Calculated properties

ordered Sn<sub>0.5</sub>Si<sub>2.5</sub>Ge<sub>2</sub>C in Cm, #8 by DFT (PBE) → lattice constant a 16.36 Å, lattice constant b 3.740 Å, lattice constant c 7.538 Å, density 4.245 g/cm³, mean distance to the nearest neighbour 2.149 Å, β of the conventional cell 103.3 °
Ta2Nb2MoC5 in R-3m, +2% biaxial strain in the (0001) plane by DFT (PBE) → lattice constant a 3.215 Å, lattice constant c 38.03 Å, density 10.30 g/cm³, mean distance to the nearest neighbour 2.242 Å, shortest distance from Mo to its first shell of neighbours 2.222 Å, longest distance from Mo to its first shell of neighbours 2.222 Å